Simulation summary

- La4PdPt3P2As2O4 [Fmm2]: MACE-MPA-0 (machine-learned potential) (remark: doubtful: the cell and its end members may not have kept one structure) energy of mixing from La2Pd2PAsO2 and La2Pt2PAsO2 in the P4mm structure -6.046 meV/atom